Simulation summary

Formula  Symmetry  Functional  Resistivity of a square wire of width 8 nm at room temperature [μΩ·cm]
NaRu4O8  I4/m  PBEsol  103.1